## tetragonal KNaPrTaO5 (space group P4/nmm), at 300 kelvin
r2SCAN results
50% quantile of the κL-weighted phonon frequency distribution for a 100 nm grain size: 55 cm⁻¹
90% quantile of the κL-weighted phonon frequency distribution for a 100 nm grain size: 353 cm⁻¹

## monoclinic BiNi2BP2O10 (space group P2_1/m), at 300 kelvin
r²SCAN+U results
50% quantile of the κL-weighted phonon frequency distribution for a 100 nm grain size: 66 cm⁻¹
90% quantile of the κL-weighted phonon frequency distribution for a 100 nm grain size: 268 cm⁻¹